Calculated properties

With DD-r2SCAN, we obtain for the Al–Al complex (Al_Si–Al_Si) in α-quartz silicon(IV) oxide (space group P3221, #154) (in its lowest form at each charge) (remark: the supercell may bias an open shell's anisotropy; not checked against measurements) a dE_f/dε_∥ ((001) biaxial strain, tension positive, charge state -1, E_F = E_VBM) of -90 meV/%, a dE_f/dε for uniaxial stress ∥ [100] (ε > 0 in tension, q = -1, E_F = E_VBM, min. over orientations) of -53 meV/% and an upper limit over orientations of the formation energy vs. tensile strain slope, uniaxial stress along [100], charge -1, Fermi energy at the valence band edge of -31 meV/%.

With DFT-r2SCAN, we obtain for the Y–F complex (Y_Hf–F_O) in monoclinic hafnium(IV) oxide (in its lowest form at each charge) (remark: the supercell may bias an open shell's anisotropy; not checked against measurements) a lowest diagonal component of the elastic dipole tensor in its principal axes, for charge state -1 and a Fermi level at the valence band edge (positive if it swells the crystal) of 8.6 eV, an intermediate principal value of the elastic dipole tensor (positive = expansive) for charge state -1, Fermi level at the VBM of 9.7 eV and a highest elastic dipole principal value for the defect with charge -1, Fermi level at the top of the valence band (expansion positive) of 15.1 eV.

Calculations on the Si-N cleavage reaction in silicon nitride wet etching by aqueous HF2⁻ (model cluster SiF3-N(SiH3)2) (6 further explicit waters, etchant at 1 mol/L, associative path) with ωB97M-V/C-PCM//B3LYP-D4 (remark: this method missed its lab check) yield a Gibbs free energy of association of the separated reactants into the reactant complex at 25 °C of 37.3 kJ/mol, a ΔG of the first intermediate (adduct) vs. separated reactants at 25 °C of -19.5 kJ/mol, a ΔG(TS2, Si–F formation + H transfer) vs. separated reactants at 25 °C of 14.4 kJ/mol, a ΔG(IM2) relative to isolated reactants (adduct, T = 25 °C) of -13.7 kJ/mol, a Gibbs free energy of TS3 (2 H transfers) relative to the separated reactants at 25 °C of 3.9 kJ/mol and a free energy of adduct intermediate IM3 with respect to the isolated reactants at 25 °C of -63.3 kJ/mol.

With DFT-PBEsol, we obtain for the band of the Mo-O stretch of O bonded to Mo and W (mixed with the W-O stretch of O bonded to Mo and W; one mode per cell) at the reacting site before the step MoO2Cl* → MoO2* + Cl* (earlier: MoO2Cl2 dissociates at its bond to Cl) on clean W(110) (1.1 nm² cell) (remark: not checked against measurements; other bonds also changed, which the equation doesn't show) an IR band intensity per simulation cell (electric field along the surface normal) of 2.6 km/mol.

Calculations on an adatom of K on free-standing pentagonal monolayer PdSe2 with r2SCAN+rVV10 with spin–orbit coupling (remark: such values missed their lab check) yield a trap level E_t − E_v (0/+1) of 0.97 eV, a trap depth E_c − E_t (0/+1) of 0.63 eV, a CTL (+1/0) w.r.t. vacuum of -4.64 eV, a trap level E_t − E_v (−1/0) of 1.76 eV, a trap depth E_c − E_t (−1/0) of -0.15 eV and a CTL (0/-1) w.r.t. vacuum of -3.85 eV.

With ωB97X-D3(BJ), we obtain for the gas-phase ligand exchange TiHCpCl2 + SiH4 → TiH2CpCl + SiH3Cl an entropy of reaction at 298 K and 1 bar of 20.9 J/(mol K) and a zero-point energy correction to the reaction enthalpy of -2.5 kJ/mol.

Calculations on the band of the antisymmetric C-H stretch of CH3 bonded to N (the lower in wavenumber of 2 such; 2 modes per cell) at the reacting site after the step Si-H* + Mo(NtBu)2(NMe2)2 → Si-Mo(NtBu)2(NMe2)* + HNMe2 on hydrogen-terminated silicon (100)-(2×1) with one hydrogen atom at each end of every dimer (1.2 nm² cell) with rev-vdW-DF2 (remark: not checked against measurements; the product may have lower forms) yield an IR band intensity per simulation cell (electric field along the surface normal) of 11 km/mol.

Calculations on F trapped at a vacancy in hexagonal rhenium (Re) (space group P63/mmc, #194) (F next to 3 Re) with DFT-r2SCAN yield a shortest F-Re interatomic distance of 2.14 Å and a distance from F to the nearest ideal Re lattice site (vacant) of 0.93 Å.

With LAK on r2SCAN geometries, we obtain for Ti-doped 3C-SiC (F-43m) with 3.12% of the C sites substituted (1.5×10²¹ cm⁻³) (periodic array of neutral dopants, at the undoped r2SCAN lattice, site symmetry 3m, no spin-orbit coupling) (remark: not checked against measurements; the conduction band edge is ill-defined) a doping-induced energy shift of the fourth-lowest CBM-derived level of 0.798 eV and a CB-edge spectral weight in the fourth-lowest split level of 8 %.

Calculations on the splitting of surface-bound Si3H8 into surface-bound SiH3SiHSiH3 and H on the Ni/Si-terminated (111) face of NiSi already carrying 8.6 CO adsorbates per square nanometer (1.16 nm² cell) with harmonic transition-state theory on RPBE//rev-vdW-DF2 (remark: the barrier may be too high, as the path starts above the reactants' lowest state; the surface itself rearranges; the layer rearranges into a higher form than its reference, and a lower one may exist) yield a log₁₀ of the reaction probability per gas-surface collision at 300 °C, without blocking by the layer of -32.5.

Calculations on SiCH3 adsorbed on Ni-terminated δ-Ni2Si(100) (axes b < a < c) precovered with 2.9 PF3 per nm² (1.05 nm² cell) with rev-vdW-DF2 yield a net QTAIM charge on the adsorbate of 0.43 e, an adsorption-induced work function change of -0.21 eV and a highest harmonic wavenumber of the adsorbate of 3049 cm⁻¹.

With DFT-r2SCAN, we obtain for Cu on Ga's site next to Si on Ga's site in zinc-blende GaAs (space group F-43m) (charge -1, Cs symmetry, local vibrational mode: the 3rd highest of 3) a harmonic frequency of 361 cm⁻¹, an ω_harm (64-site cell, 1 k-point) of 362 cm⁻¹ and an ω_harm (defect ²⁸Si → ³⁰Si) of 351 cm⁻¹.